First-principles data

Within PBE+D3, cesium hexafluorohafnate (P-3m1) (remark: the highest of several in any direction) is found to have a wavenumber of the LO mode at the zone centre of 512 cm⁻¹.